B1 Hf1 Ir1 Ru2 in P4/mmm, No. 123, 99Ru Mössbauer spectrum by r2SCAN -> Ru IS vs. Ru metal -0.29 mm/s, Ru Mössbauer quadrupole coupling constant e²qQ 0.34 mm/s, main component V$_{zz}$ of the EFG tensor at Ru 4.35 ×10²¹ V/m², ruthenium electric field gradient (EFG) asymmetry parameter 0.82
In1 Pt2 Zr2 in P4/mbm, No. 127 by r2SCAN -> CIE L* 77, CIE a* -1, CIELAB b* 2, C* (CIELAB color) 2
La1 Pu2 Te6 Tl3 in C2/m, No. 12 by r2SCAN+rVV10 -> main component V$_{zz}$ of the EFG tensor at La 1.98 ×10²¹ V/m², lanthanum electric field gradient (EFG) asymmetry parameter 0.09, La quadrupolar coupling constant C$_Q$ (absolute value) 9.85 MHz, max. NQR freq. (La) 2.11 MHz
Ag2 Co1 F8 Tl1 in P2/m, No. 10 by r2SCAN+U -> mean Bader basin volume V$_{Bader}$ of Tl 16.2 Å^3, mean Bader basin volume V$_{Bader}$ of Ag 18.7 Å^3, mean Bader basin volume V$_{Bader}$ of Co 7.6 Å^3, mean Bader basin volume V$_{Bader}$ of F 14.8 Å^3
Au1 Ba6 Pt2 Rh1 in R3, No. 146 by r2SCAN -> bandgap calculated with spin–orbit coupling (SOC) 0.00 eV
bismuth metasilicate in C2/c, No. 15 by r2SCAN shifted to the HSE06 gap -> n(589 nm) nearly ⊥ bc 2.16, refractive index at 589 nm for light polarized along b 2.17, refractive index (589 nm, 4° from c) 2.21
Ca2LaGeS4Cl3 in Cmc21 by r2SCAN -> La quadrupolar coupling constant C$_Q$ (absolute value) 37.2 MHz, max. NQR freq. (La) 7.97 MHz, main component V$_{zz}$ of the EFG tensor at Ge -1.42 ×10²¹ V/m², germanium electric field gradient (EFG) asymmetry parameter 0.58, Ge quadrupolar coupling constant C$_Q$ (absolute value) 6.73 MHz, max. NQR freq. (Ge) 1.09 MHz
PtTe2F in C2/m by r2SCAN+rVV10 -> calculated VBM–CBM gap 0.3 eV
Ni1 Pt1 W1 in Imm2, No. 44 by r2SCAN -> shortest W–Pt bond length 2.62 angstrom, shortest W–Ni bond length 2.65 angstrom
TlCuPuSe3 in Cmcm by r2SCAN+rVV10 -> depth of the opposite-spin VBM below the overall VBM 0.10 eV, onset of opposite-spin states above the bottom of the conduction band 1.39 eV
La2MgRh3Sb4 in P-4m2 by r2SCAN -> main component V$_{zz}$ of the EFG tensor at La 3.27 ×10²¹ V/m², lanthanum electric field gradient (EFG) asymmetry parameter 0.44, La quadrupolar coupling constant C$_Q$ (absolute value) 16.3 MHz, max. NQR freq. (La) 3.42 MHz, main component V$_{zz}$ of the EFG tensor at Mg -0.30 ×10²¹ V/m², magnesium electric field gradient (EFG) asymmetry parameter 0.00
Cu1 In3 Mg4 in P4/mmm, No. 123 by r2SCAN -> Im ε$_{inter}$ at ħω = 3 eV 8.2, Im ε$_{inter}$ at ħω = 5 eV 2.2
Hf3 O12 Sr4 Ti1 in P$\bar{1}$, No. 2 by r2SCAN -> bulk modulus B 170 GPa
Bi2AuO5 in P4/ncc by r2SCAN -> oxygen 2p occupation number per atom 4.9, DOS-weighted average of E − E$_F$ over occupied O 2p states -3.10 eV
Co1 Zn6 in Cmmm, No. 65 by r2SCAN -> mean Bader basin volume V$_{Bader}$ of Co 13.4 Å^3, mean Bader basin volume V$_{Bader}$ of Zn 14.2 Å^3
PuPt2 in Fd-3m by r2SCAN -> real part of the relative permittivity at 633 nm 0.40, imaginary dielectric function ε$_2$(633 nm) 24
Cr1 Li4 O12 Po3 in P2, No. 3 by r2SCAN -> main component V$_{zz}$ of the EFG tensor at Cr -8.10 ×10²¹ V/m², chromium electric field gradient (EFG) asymmetry parameter 0.07, Cr quadrupolar coupling constant C$_Q$ (absolute value) 29.4 MHz, max. NQR freq. (Cr) 14.7 MHz
C3 Ga3 Nb2 Sc4 in C2/c, No. 15 by r2SCAN -> intraband plasma frequency 2.51 eV, RMS Fermi velocity 3.20 ×10⁵ m/s, product of resistivity and mean free path 26.0 ×10⁻¹⁶ Ω m², smallest intraband plasma frequency 1.51 eV, plasma frequency along the direction where it is highest 2.97 eV, best-axis ρλ 18.9 ×10⁻¹⁶ Ω m²
Y7Ga3N2 in Cmmm by r2SCAN -> 400–700 nm absorption cross section per volume of a sphere in water in the small-particle limit 16 μm²/μm³, 700–1350 nm absorption cross section per volume of a sphere in water in the small-particle limit 4.0 μm²/μm³
Au1 Ca2 Ga3 in Fmmm, No. 69 by r2SCAN -> DOS(E$_F$) (with SOC) 0.41 per eV per atom
Mg5 Sr4 Y1 in P4/mmm, No. 123 by r2SCAN -> product of resistivity and electron mean free path along the least favourable axis 22.2 ×10⁻¹⁶ Ω m², spin polarisation of the current -4 %
Ba3 In1 Rh1 in Pm, No. 6 by r2SCAN -> calculated VBM–CBM gap 0.0 eV
ordered MoTe$_{1.5}$S$_{0.5}$ in P3m1, No. 156 by r2SCAN+rVV10 shifted to the HSE06 gap -> calculated blueshift of the absorption onset from the bandgap 0.90 eV, direct-transition absorption onset at α = 10 × 10⁴ cm⁻¹ 1.56 eV, absorption coefficient at 589 nm from direct transitions 24 per μm, ideal solar cell efficiency for a 0.5 μm thick absorber with direct absorption only 9.7 %
VW4Al in C2/m by r2SCAN -> Im ε$_{inter}$ at ħω = 3 eV 23, Im ε$_{inter}$ at ħω = 5 eV 18